InAgIrMg (space group F-43m), (110) slab, 4.6 Å film | DFT (LDA) | work function Φ: 4.2 eV
La2CuAl6Si4 (space group R-3m), (10-11) surface, 10.8 Å film | DFT-HSE06 | work function Φ: 3.5 eV
In2Y6N (space group Fm-3m), (111) slab, 5.5 Å film | r2SCAN+D3(BJ)-ATM | work function Φ: 3.7 eV
Zn3NiPt (space group C2/c), (001) slab, 8.6 Å film | DFT-PBEsol | work function Φ: 4.9 eV